Computed values

We ran HSE on a sheet of Tl2Ti2AsPSe10 (Cm) (2 layers) and found that its ionization energy is 6.10 eV.
When the (10-10) surface of InGaAl2O6 (P-3m1) (11.0 Å film) is calculated with GGA-PBEsol, the ionization energy is 5.96 eV.
We ran GGA-PBE on Cd4ZnTe5(100) surface (Imm2, #44) (film thickness 9.2 Å) and found that its ionization energy is 5.30 eV.
We ran GGA-PBEsol on the (11-20) surface of InGaS3 (R3c) (9.5 Å film) and found that its ionization energy is 6.46 eV.
When BaCO3(001) surface (Pnma, #62) (film thickness 4.4 Å) is calculated with PBE+D3(BJ), the ionization energy is 4.44 eV.
We ran DFT-LDA on SrZn2N2(11-20) surface (P-3m1, #164) (film thickness 7.1 Å) and found that its ionization energy is 3.73 eV.
When the (11-20) surface of CuPt-ordered GaAlAs2 (R3m) (4.1 Å film) is calculated with DFT-LDA, the ionization energy is 5.64 eV.
When PbSnTe2(110) surface (P4/mmm, #123) (film thickness 6.4 Å) is calculated with GGA-PBEsol, the ionization energy is 4.17 eV.